DFT results

Within r2SCAN meta-GGA, Sc₂W (#227) is found to have a ΔE_f of 0.4 eV/atom.
SrCa₂In₂N₄ (#11) was studied in r2SCAN meta-GGA, where its highest magnetic moment on any atom equals 0.26 μ_B, its μ_0M equals 0.00 T and its absolute value of the spin polarization at E_F equals 0.00 %.
Within r2SCAN+rVV10, Bi₂SnTe₅ (#12) is found to have a ΔE_f of -0.2 eV/atom.
KIrO₄ (#141) was studied in r2SCAN meta-GGA, where its highest magnetic moment on any atom equals 0.55 μ_B, its μ_0M equals 0.00 T and its energy by which FM order is favored over the best competing order equals -19 meV per magnetic atom.